Calculated properties

* a-InGaZnO4 at a low density of 4.75 g/cm³, O atom (bonded to 1 In and 2 Zn at 1.92 to 2.05 Å), quenched, defect-free, sample ID 6: r2SCAN with semicore states (remark: such values missed their lab check; a learned potential made the glass) oxygen-17 quadrupolar coupling C_Q 5.44 MHz